DFT results

crystal  space group  case  theory  remark  result
Ga2 Ni1 Pt1 Zr8  P422, No. 89  -  v2-sregTM  -  theoretical E_g 0.00 eV
Co1 Gd1 Pb1 Si2  Aem2, No. 39  P = 7.5 GPa  BEEF-vdW  -  net magnetization 1.37 μ_B/atom
Ga2 Ru1 Zr6  P-62m, No. 189  -  SCAN  doubtful: it includes the strain energy of another functional's geometry  formation energy from the elements -0.52 eV/atom
Ir3 O6 Rb1  C2/m, No. 12  -  PET-OMat-S (machine-learned potential)  -  lowest optical-branch frequency at the BZ center (negative for an imaginary mode) 52.96 cm⁻¹
Al1 Li1 Se2  Cm, No. 8  -  hybrid DFT (HSE06)  -  atomic volume 23.1 A^3/atom
Co2 Fe4 Ni1 Pd1  P4mm, No. 99  P = 6 GPa  DFT-PBEsol  -  cell parameter a 2.642 Å; cell length c 12.85 Å; mass density 9.374 g/cm3; mean nearest-neighbour distance 2.434 Å; shortest Fe nearest-neighbour distance 2.367 Å; longest Fe–X distance (X = first-shell neighbor) 3.002 Å
Cr1 P1 V1  P-62m, No. 189  -  hybrid DFT (HSE06)  -  theoretical E_g 0.00 eV
PdCo3Ni3  R3m  -  DFT (r2SCAN)  -  average DOS within approximately ±0.2 eV of the Fermi level 1.002 states/eV per atom; degree of spin polarisation around E_F -71.19 %; highest spin moment of any atom 2.041 μ_B
Co2 Fe1 Pt1  P4/mmm, No. 123  -  WC  -  net magnetization 1.57 μ_B/atom
Co1 Ni1 Sc2 Zn2  Pmma, No. 51  -  TPSS  -  average DOS within approximately ±0.4 eV of the Fermi level 0.850 states/eV per atom
Cd2 Ge1 Sn1 Sr3  Imm2, No. 44  -  DFT (r2SCAN)  -  cell parameter a 4.669 Å; cell length b 4.853 Å; cell length c 19.85 Å; mass density 5.014 g/cm3; mean nearest-neighbour distance 3.036 Å
Co2 Rh3 Ru3  Pmm2, No. 25  sheared by +1.5% between the [010] and [001] axes  DFT (r2SCAN)  -  average DOS within approximately ±0.2 eV of the Fermi level 1.063 states/eV per atom; degree of spin polarisation around E_F 2.73 %; highest spin moment of any atom 1.939 μ_B; energy difference ΔE with respect to the unstrained lattice 0.994 meV/atom; shear stress τ 1.604 GPa